{"compound": "transition-state structure for Cl diffusing into the Cu(100) slab", "system": "1.7 Cl·nm⁻², surface ⇄ 2.15–4.3 Å subsurface, most stable sites", "method": "rev-vdW-DF2", "remark": "the saddle leads to a state with a displaced host atom", "Cl local-mode frequency, lower of two normal to the migration path, host frozen [cm⁻¹]": 307, "frequency ν of the stiffer of the two Cl vibrations perpendicular to the diffusion path, host held fixed [cm⁻¹]": 309}
{"compound": "additional Cl atom in a-W2N", "system": "in one cell, at the highest saddle of the easiest endless path, with nearby atoms W 2.40, W 2.47, W 2.49, N 2.57, W 2.57, N 2.62, N 2.66, W 2.71, W 2.95 Å away", "method": "r2SCAN meta-GGA", "remark": "a learned potential made the glass; no mode is imaginary here, as the unstable one also moves the host", "vibrational frequency ν_min of Cl (lowest of 3 modes, fixed host) [cm⁻¹]": 194, "vibrational wavenumber of Cl in the frozen host (intermediate of three modes) [cm⁻¹]": 297, "frequency of the highest of three localized Cl vibrations with the host held fixed [cm⁻¹]": 365}
{"compound": "additional Cl atom in a-TiN", "system": "single cell, most stable site, neighbours Ti 2.34, 2.59, 2.66, 2.74, 2.75 Å", "method": "r2SCAN meta-GGA", "remark": "a most stable site has a host atom moved to another place, and a lower one may have been missed; a learned potential made the glass", "vibrational frequency ν_min of Cl (lowest of 3 modes, fixed host) [cm⁻¹]": 157, "vibrational wavenumber of Cl in the frozen host (intermediate of three modes) [cm⁻¹]": 249, "frequency of the highest of three localized Cl vibrations with the host held fixed [cm⁻¹]": 335}